MgBr2 (P63mc); rev-vdW-DF2; calculated Eg 4.19 eV; vs expt.: MgBr2 (P-3m1): band gap = 8.2 eV
Zr4PdHg (P4/mmm); LDA; calculated Eg 0.00 eV
Ti2PdAu (Fm-3m); HSE; calculated Eg 0.00 eV
NiSe (R-3m); HSE; calculated Eg 0.00 eV
Cr2B (I4/mcm); r²SCAN; calculated Eg 0.00 eV; vs expt.: band gap = 0 eV (tetragonal, metallic, no gap)
Ca2LaNbO6 (R3), +2% biaxial strain in the (0001) plane, other dimensions held; r2SCAN+rVV10; calculated Eg 4.18 eV
ordered Hg0.25Zn0.75Te (Amm2); LAK; calculated Eg 1.07 eV
ordered Pt2Pd2Mg0.5Cd0.5 (C2/m); optB88-vdW; calculated Eg 0.00 eV